Simulation summary

* a-InGaZnO₄, O atom (of a hydroxyl; neighbours In at 2.14 Å (which has 6 O), Zn at 2.21 Å (6 O); H at 0.981 Å; 0.98 Å from the defect) at interstitial H (charge +1; as a hydroxyl; nearest metals Zn at 2.5 Å, Zn at 2.5 Å, In at 2.6 Å, In at 2.8 Å and In at 3.1 Å), broadening = 1 eV, energy calibrated to expt. ZnO peak: r2SCAN with a full core hole (remark: not checked against measurements; a learned potential made the glass; includes a lasting rearrangement of the glass) σ_peak (O K-edge absorption, 1st of 3 peaks) 0.56 Mb, maximum cross-section σ_max of O K-edge absorption peak 2 of 3 0.90 Mb, O K-edge NEXAFS cross section at the 3rd of 3 maxima 1.31 Mb
* amorphous In-Ga-Zn oxide (In:Ga:Zn = 4:1:1), O atom (neighbours Ga at 1.87 Å (which has 5 O), In at 2.10 Å (6 O), In at 2.10 Å (5 O); 2.39 Å from the defect) at an O vacancy (charge +2; the missing O was bonded to 3 In and 1 Zn; nearest metals In at 2.4 Å, In at 2.4 Å, In at 2.5 Å, Zn at 2.5 Å and Zn at 3.2 Å), 1 eV broadening, energy scale calibrated to ZnO's measured peak: r2SCAN with a full core hole (remark: not checked against measurements; a learned potential made the glass) σ_peak (O K-edge absorption, 1st of 4 peaks) 1.26 Mb, maximum cross-section σ_max of O K-edge absorption peak 2 of 4 0.79 Mb, O K-edge NEXAFS cross section at the 3rd of 4 maxima 0.62 Mb, absolute height of the 4th of 4 oxygen K-edge XAS peaks 0.47 Mb